Crystal	Space group	Case	Method	Remark	Formation energy per atom [eV/atom]	observed
monoclinic Y₂SrSe₂S₂	P2, #3	2 + 2 superlattice	r2SCAN	-	-2.34	-
tetragonal Ni₂YSi₂	P4/nmm, #129	-	LDA	doubtful: it includes the strain energy of another functional's geometry	-0.88	-
tetragonal Cd₅Cu	P4/mmm, #123	-	PET-OMat-S (machine-learned potential)	-	0.03	-
NbRuCoAl	F-43m	-	MACE-MPA-0 (machine-learned potential)	-	-0.48	-
tetragonal AGSe	P4̄m2, #115	-	PBEsol	-	-0.38	AgGaSe2 (I-42d): formation enthalpy = -239.4 kJ/mol (298 K, EMF)
orthorhombic PtMoSi	Pnma, #62	-	r2SCAN+SOC	doubtful: it includes the strain energy of another functional's geometry	-0.49	-
monoclinic GaYGe	P2/c, #13	2 + 2 superlattice	r2SCAN	-	-0.67	-
triclinic CuLiSiS₃	P1, #1	1 + 1 superlattice	r2SCAN	doubtful: it includes the strain energy of another functional's geometry	-0.87	-
orthorhombic Ni₂RuFeV₂Hf₂	Pmm2, #25	2 + 2 superlattice	PET-OMat-S (machine-learned potential)	-	-0.26	-
rhombohedral Cu₂PtLa	R3m, #160	-	r2SCAN	-	-0.55	-
monoclinic CuFeSr₂O₄	C2/m, #12	2 + 2 superlattice	r2SCAN+rVV10	not the ground state; doubtful: it includes the strain energy of another functional's geometry	-2.14	-
tetragonal NiRh₄	I4/mmm, #139	-	MACE-MPA-0 (machine-learned potential)	-	0.02	-
Ni2Pd2Si	Cmmm	3 + 3 superlattice	PBEsol	-	-0.32	-
monoclinic Cd₂MgCaSrBaSb₂As₂	Cm, #8	1 + 1 superlattice	MACE-MPA-0 (machine-learned potential)	-	-0.77	-
rhombohedral CrCu₂SbTe₄	R3̄m, #166	1 + 1 superlattice	PBEsol	-	0.18	-
LaZr2Pd2	I4/mmm	-	r2SCAN	-	-0.50	-
orthorhombic NiCoZr₂Ge₂	Pmc2₁, #26	1 + 1 superlattice	r2SCAN+rVV10	-	-0.76	-
tetragonal In₂Ni	I4/mcm, #140	-	LAK	doubtful: it includes the strain energy of another functional's geometry	-0.06	-
monoclinic NbAsP	Cm, #8	-	r2SCAN+SOC	-	-0.68	-
Ni4CuAgPb2	Pmm2	1 + 1 superlattice	MACE-MPA-0 (machine-learned potential)	-	0.18	-
BaGaSnH	P3m1	-	r2SCAN+D3(BJ)	doubtful: it includes the strain energy of another functional's geometry	-0.63	-
tetragonal GeP	I4mm	-	r2SCAN	-	0.08	GeP (C2/m): formation enthalpy = -21 kJ/mol, or -0.109 eV/atom (298.15 K)
hexagonal ordered IrSn₀.₅Ge₀.₅	P6̄m2, #187	3 + 3 superlattice	PBEsol	-	-0.21	-
LaPdGa2Si	Imm2	-	SCAN	doubtful: it includes the strain energy of another functional's geometry	-0.80	-
orthorhombic Cr₅W	Cmmm, #65	-	PBEsol	-	0.06	-
Ga4TeSeS2	P3m1	3 + 3 superlattice	optPBE-vdW	doubtful: it includes the strain energy of another functional's geometry	-0.55	-
hexagonal aluminum diboride	P6/mmm, #191	-	HSE06	doubtful: it includes the strain energy of another functional's geometry	-0.05	formation enthalpy = -67 kJ/mol (hexagonal)
orthorhombic W₂BC₂	Imm2, #44	-	PBEsol	-	0.39	-
monoclinic InAlTi₂N	P2/c, #13	2 + 2 superlattice	PBEsol	-	-0.95	-
cubic Zn₂C	Fm3̄m, #225	-	RPA@r2SCAN	doubtful: it includes the strain energy of another functional's geometry	0.56	-
tetragonal Cu₂CaSr₃Sb₂	P4̄m2, #115	-	mBEEF	doubtful: it includes the strain energy of another functional's geometry	-0.58	-
orthorhombic RuNb₃	Cmcm, #63	-	OFR2	doubtful: it includes the strain energy of another functional's geometry	-0.21	-